Computed values

With DFT-r2SCAN, we obtain for Sr5V2BiO10 (Cm) a total magnetic moment per atom of 0.17 μB per atom.
With rev-vdW-DF2, we obtain for Co2NF (R3m) a total magnetic moment per atom of 0.47 μB per atom.